Simulation summary

Fe2PtNiN (iron platinum nickel nitride) in #123 by rVV10 => mean density of states in a window of roughly ±0.2 eV centred on EF 0.821 states/eV per atom, spin polarisation in the vicinity of the Fermi level -65.67 %, Voigt–Reuss–Hill shear modulus 81.11 GPa, VRH Young's modulus 215.3 GPa, elastic stiffness c11 334.0 GPa, elastic stiffness c12 139.2 GPa
CaCuO2 (calcium copper oxide) in #65, at 12 GPa by PBEsol => mean density of states in a window of roughly ±0.2 eV centred on EF 0.260 states/eV per atom
MgTiAg4 in Cmmm, -0.75% uniaxial strain along [100] by PBEsol => mean density of states in a window of roughly ±0.2 eV centred on EF 0.474 states/eV per atom, strain energy per atom 0.450 meV atom⁻¹, tension-positive uniaxial stress -1.294 GPa
SrP (strontium phosphide) in #194, initialized in the wurtzite phase by MS-PBEl => mean density of states in a window of roughly ±0.2 eV centred on EF 1.665 states/eV per atom, average Fermi velocity 1.835 10⁵ m/s